* gas-phase dissociative ionization e⁻ + NiH(acac) → NiH + acac⁺ (rearranged) + 2 e⁻, acac: acetylacetonato: r²SCAN-D4//ωB97X-D3(BJ) (remark: not checked against measurements) thermochemical threshold energy at 0 K 12.27 eV
* the reaction BHF* → BH* + F* on Rh(211): harmonic transition-state theory on r²SCAN+rVV10//rev-vdW-DF2 (remark: the same calculation in rev-vdW-DF2 missed its lab check on barriers; a lower path, on which other bonds change too, may exist; the slab's lower magnetic state isn't used) log10 of the forward rate constant in s⁻¹ (200 °C) 3.6, log10 of the forward rate constant in s⁻¹ (300 °C) 5.1, log10 of the forward rate constant in s⁻¹ (400 °C) 6.1, log10 of the backward rate constant in s⁻¹ (300 °C, per site at unit coverages) -0.8
* Σ17 (223)/[1$\bar{1}$0] symmetrical tilt grain boundary in fcc gold: r²SCAN (remark: this method missed its lab check) grain boundary energy 0.279 J/m², excess volume per area 0.22 Å
* SiOCH, modeled as methylated amorphous SiO$_2$ with 2.8 Si-CH$_3$ and 1.4 OH per nm², reaction [C3H8Si]H* + RuO4 → [C3H8Si]ORuO2(OH)* at a full inhibitor layer of (dimethylamino)trimethylsilane (bound by SiMe3(NMe2) + H* → SiC3H9* + C2H7N; 0.7 per nm²), cell footprint 1.45 nm²: rev-vdW-DF2//r²SCAN+rVV10 (remark: not checked against measurements; one patch of a glass that a learned potential made; the slab may have a lower form) reaction energy (from the separated reactants to the adsorbed products) -0.58 eV
* bare (111) surface of Cu$_2$O, ordered monolayer of the phosphonic acid C10H6F17O3P (R-PO(OH)2 → RPO3H* + H*, R = 1H,1H,2H,2H-perfluorodecyl, H* on a surface anion), 1.61 molecules/nm², 1 per cell: rev-vdW-DF2 (remark: not checked against measurements; a non-stoichiometric surface may be more stable; protons moved, so the layer isn't quite the equation's product; includes a rearrangement of the surface) reaction energy per molecule (from the uncoated surface and the gas, negative if favourable) -2.73 eV, reaction energy per area (from the uncoated surface and the gas, negative if favourable) -4.4 eV/nm²
* amorphous InGaZnO4, Ga atom (bonded to 4 O; 3.41 Å from the defect) at interstitial H (charge -1; as H on metal; nearest metals In at 1.9 Å, Ga at 2.0 Å, Zn at 2.6 Å, Ga at 3.1 Å and Zn at 3.4 Å): r²SCAN (remark: not checked against measurements; a learned potential made the glass; usually not the lowest form at this charge; without the cell's charged background, about 0.2 eV higher per unit of positive charge; with the core hole its sign may differ) initial-state Ga 1s binding-energy shift (relative to its element's mean in the defect-free film) 0.00 eV, initial-state Ga 1s binding-energy shift (relative to the same atom without the defect) 0.12 eV
* Mo(CH3NCH2)(N(CH3)2)3 adsorbed on Mo(110): rev-vdW-DF2 net Bader charge on the adsorbate -1.25 e, work function change on adsorption (one adsorbate per 1.75 nm²) -1.19 eV, highest harmonic wavenumber of the adsorbate 3065 cm-1
* surface dissociation step SiHI$_2$* + * → SiHI* + I* on Co/Si-terminated CoSi(100): r²SCAN+rVV10//rev-vdW-DF2 (remark: not checked against measurements; a bond is so stretched that an adsorbate may be little more than its pieces; the slab's lower magnetic state isn't used) reaction energy (each species adsorbed separately) 0.04 eV
* an isolated pair of neutral Te and Os atoms, lowest electronic state found, spin-unrestricted: scalar-relativistic ωB97M-V (remark: unlike r2SCAN's) net number of unpaired spins (0.6 Å apart) 2, net number of unpaired spins (2 Å apart) 4
* elementary step RuOF* + * → RuO* + F* on Ru(0001): harmonic transition-state theory on r²SCAN+rVV10//rev-vdW-DF2 (remark: the same calculation in rev-vdW-DF2 missed its lab check on barriers) log10 of the forward rate constant in s⁻¹ (200 °C) 4.6, log10 of the forward rate constant in s⁻¹ (300 °C) 6.0, log10 of the forward rate constant in s⁻¹ (400 °C) 7.0, log10 of the backward rate constant in s⁻¹ (300 °C, per site at unit coverages) 9.0
* short-circuited Al(111)/wurtzite Al$_{0.67}$Sc$_{0.33}$N(0001)/Al(111) capacitor, 8 cation planes thick, ordered alloy with zigzag chains of the rarer cation, fcc Al strained to fit the film, abrupt single-domain model, with 1/3 H added for each outermost cation at its top interface, polarized away from the top interface, at the interface that the polarization points away from: r²SCAN+rVV10 (remark: not checked against measurements; an electrode reconstructed) areal density of contacts from the film's H to the electrode's Al 10.9 per nm², shortest length of contacts from the film's H to the electrode's Al 1.76 Å, mean length of contacts from the film's H to the electrode's Al 1.79 Å, areal density of contacts from the film's N to the electrode's Al 10.9 per nm², shortest length of contacts from the film's N to the electrode's Al 1.91 Å, mean length of contacts from the film's N to the electrode's Al 1.92 Å
* surface reaction SiH$_3$CH$_2$CHCH$_2$_ads → CH$_2$CHCH$_2$_ads + SiH$_3$_ads on CoSi$_2$(111), Si termination: harmonic transition-state theory on RPBE//rev-vdW-DF2 (remark: the reactant is unbound in this method, so this means little) log10 of the forward rate constant in s⁻¹ (200 °C) -2.5, log10 of the forward rate constant in s⁻¹ (300 °C) 0.1, log10 of the forward rate constant in s⁻¹ (400 °C) 1.9